Calculated properties

LaOs₂Si₂(100) surface (I4/mmm), thickness t = 4.2 Å by r²SCAN -> surface energy 2.21 J/m²